DFT-PBEsol gives Sc₂MgZn (No. 123) a calculated bandgap of 0.00 eV.

DFT-r2SCAN gives Cr₃Mo₂WB₆ (No. 5) a heat of formation of -0.42 eV/atom.

DFT-PBEsol predicts that Li₂ZnPbO₄ (No. 121) has a heat of formation of -1.49 eV/atom.

AM05 gives RhMn (Pm-3m) (remark: without LO-TO splitting) an ω_max(Γ) of 234 cm^-1.